Computed values

compound	symmetry	case	method	remark	result
amorphous indium gallium zinc oxide with an atomic ratio of In:Ga:Zn = 2:1:1	-	18 Zn atoms, non-defective cell, melt-quench realization 2	LAK on r2SCAN geometries	such values missed their lab check; a learned potential made the glass	average magnitude of the ⁶⁷Zn quadrupole coupling constant C_Q over all Zn atoms 24.7 MHz; ⁶⁷Zn QCC C_Q (mean magnitude over the 13 atoms with oxygen coordination number 4) 23.5 MHz
bare Mo(110)	-	O atom (in CH3O; bonded to C, and to 3 Mo of the surface) of reacted MeOH (split into CH3O (on Mo) and H (on Mo)), coverage 0.89 per nm²	r2SCAN ΔSCF on r2SCAN+rVV10 geometries	not checked against measurements; other products may be lower	core-level O 1s binding-energy shift (relative to O bonded to H and C in gaseous MeOH, after adding the adsorbate-free surface's work function) -2.27 eV; initial-state part of the O 1s shift (relative to O bonded to H and C in gaseous MeOH, after adding the adsorbate-free surface's work function) 2.26 eV; final-state (screening) part of the O 1s shift (relative to O bonded to H and C in gaseous MeOH, after adding the adsorbate-free surface's work function) -4.53 eV
amorphous In-Zn-O with In:Zn = 1:2	-	Zn atom (bonded to 4 O; 3.19 Å from the defect) at interstitial H (charge +1; as a hydroxyl; nearest metals Zn at 2.5 Å, In at 2.5 Å, In at 2.7 Å, In at 2.7 Å and In at 2.8 Å)	LAK on r2SCAN geometries	such values missed their lab check; a learned potential made the glass	⁶⁷Zn NMR quadrupolar coupling parameter C_Q 36.8 MHz
F-terminated m-ZrO2(-111) (18.0 F nm⁻²)	-	reaction Zr* + F* + HNMe2(g) → Zr(NMe2)* + HF(g) at a top Zr atom (originally bonded to already come out onto the surface, 6.4 Å from its site, and has 6 F), surface: rebuilt, cell area: 1.33 nm²	r2SCAN+rVV10	not checked against measurements; includes a rearrangement of the surface; the surface has many rebuilt forms, and lower ones may exist; the surface is metastable, as it has a lower form	reaction energy ΔE for taking up the ligand 0.72 eV
short-circuited capacitor of tetragonal P4mm BaTiO3(001) with VN(001) electrodes	-	17 cation planes thick, ending in TiO2, rock-salt VN strained to fit the film, abrupt single-domain model	LDA on r2SCAN+rVV10 geometries	not checked against measurements; carriers spilled into the film in r2SCAN+rVV10, so barriers and fields reflect a pinned band edge, not the interface	E⊥ in the film (normal to the film plane, negative if opposing P) -0.3 MV/cm
CuAu-I ordered In0.5Ga0.5As	-	arsenic-on-indium antisite defect, μ_tot(q = +2) = 0 μB, μ_tot(q = +1) = 1 μB	DFT-r2SCAN	such values missed their lab check	relaxation energy in charge state +2, from the equilibrium geometry of charge state +1 0.15 eV; Huang–Rhys factor in charge state +2, starting from the geometry of charge state +1 8.8; effective phonon energy at charge +2, +2/+1 configuration coordinate 16 meV; relaxation energy in charge state +1, from the equilibrium geometry of charge state +2 0.16 eV; Huang–Rhys factor in charge state +1, starting from the geometry of charge state +2 9.2; effective phonon energy at charge +1, +2/+1 configuration coordinate 16 meV
amorphous Ga-Zn-O with Ga:Zn = 1:2	-	Ga atom (bonded to 4 O; 3.92 Å from the defect) at an O vacancy (charge +2; the missing O was bonded to 4 Zn; nearest metals Zn at 2.1 Å, Zn at 2.4 Å, Zn at 2.5 Å, Zn at 2.9 Å and Ga at 3.0 Å)	HSE06 on r2SCAN geometries	such values missed their lab check; a learned potential made the glass; includes a lasting rearrangement of the glass	C_Q (e²qQ/h) of ⁷¹Ga 22.9 MHz
polar orthorhombic (Pca21) ZrO2 with Y on 3.12% of the cation sites, Sc on 3.12% of the cation sites and compensating vacancies on 1.56% of the O sites	-	stress-free, one quasi-random Zr30YScO63 cell, uniform polarization reversal with oxygen crossing the cation planes, through Pbcm	HSE06 on r2SCAN+rVV10 geometries	not checked against measurements	transition-state energy for polarization switching, relative to the initial polar state 163.5 meV per formula unit
sulfur-doped InAs (F-43m) with a dopant concentration of 6.6×10²⁰ atoms/cm³ (3.7% of the arsenic replaced)	-	without spin-orbit coupling, r2SCAN+rVV10 cell size and shape kept as before doping, periodically spaced neutral dopants	TASK on r2SCAN geometries	the same calculation in HSE06 missed its lab check; the Fermi level is uncertain; the sampled k-points may miss some valleys	εF − εv 1.909 eV; increase in the optical gap ΔEg,opt 1.374 eV
InGaZnO4	P2/m	tungsten-oxygen pair (W_In–O_i), Ga and Zn ordered in rows, charge +3, on the In site with 6 O at 2.17 to 2.23 Å and the O site with 1 Ga at 1.94 Å and 3 In at 2.21 to 2.23 Å, atom: O with 1 O at 1.44 Å and 1 W at 2.01 Å, part of the defect	r2SCAN ΔSCF	such values missed their lab check	ΔEB(O 1s) relative to the perfect-crystal O site average 2.86 eV; O 1s initial-state CLS vs. site-averaged O in the defect-free host 2.85 eV; screening contribution to the O 1s binding-energy shift vs. the oxygen site average in the pristine crystal 0.01 eV
α-cristobalite SiO2(101) surface with 4.9 F atoms per nm²	-	N atom (bonded to 2 C and Si, and to Si of the surface) of intact adsorbed SiMe3(NMe2), surface concentration Γ = 0.61 nm⁻²	PBEsol ΔSCF on r2SCAN+rVV10 geometries	not checked against measurements	XPS chemical shift of N 1s with respect to N bonded to 2 C and one Si in gaseous (dimethylamino)trimethylsilane 2.01 eV
one Ni atom on free-standing monolayer GaSe with one Se vacancy in the upper face	-	at the transition state for passing through	r2SCAN+rVV10	-	deformation energy, E_def, of the 2D sheet 0.93 eV
S_Al substitutional defect at the coincidence-site interface of Al3Sc(111) and N-terminated WC-structured TaN(0001)	-	1 solute per 0.87 nm², 1:4 surface unit cell match, twist angle 0°, TaN strain -1.6% and -1.6%	DFT-r2SCAN	not checked against measurements; an idealized interface, with no sites tried inside the TaN; the fracture surfaces are metastable; the conductor would break within itself first	energy to move a solute from a substitutional site in bulk Al3Sc to the Al3Sc fracture surface (negative if bound) -1.93 eV
native oxide of tungsten, modeled as amorphous WO3 with 4.1 OH per nm²	-	inhibitor layer of butylphosphonic acid (bound by BuPO3H2 + OH* → PC4H10O3* + H2O), surface cell area 1.46 nm²	ωB97M-V//r2SCAN+rVV10	r2SCAN+rVV10 missed its lab check on layers' densities and losses; one patch of a glass that a learned potential made	reaction energy per molecule for raising the grafting density from 0 to 0.7 nm⁻² -1.20 eV
monoclinic HfO2	P21/c	silicon-vacancy pair (Si_Hf–V_O), charge +2, on the O site with 3 Hf at 2.04 to 2.14 Å and the O site with 4 Hf at 2.14 to 2.25 Å, atom: Hf with 6 O at 2.02 to 2.21 Å, 2.2 Å from the defect	PBEsol ΔSCF on r2SCAN geometries	such values missed their lab check, which had only other elements; the frozen core may make Hf's shifts 10 to 20% too large	Hf 4f binding energy shift with respect to the pristine bulk 0.72 eV
gaseous SiF(NMe2)3	-	name: tris(dimethylamino)fluorosilane	ωB97M-V//ωB97X-D3(BJ)	-	N 2p contribution to the orbital from which the electron is removed in vertical ionisation 71 %; H 1s contribution to the orbital from which the electron is removed in vertical ionisation 18 %; C 2p contribution to the orbital from which the electron is removed in vertical ionisation 4 %; rms radius of the hole orbital for vertical ionization 1.5 Å